the gas-phase reaction Ti(CH2tBu)(NMe2)3 → Ti(NMe2)3 + CH2tBu by a collision-limit estimate on CCSD(T)//PBE0-D3(BJ) (remark: not checked against measurements) -> log10 of an upper bound on the high-pressure rate constant in s⁻¹ at 200 °C -9.6, log10 of an upper bound on the high-pressure rate constant in s⁻¹ at 300 °C -4.3, log10 of an upper bound on the high-pressure rate constant in s⁻¹ at 400 °C -0.6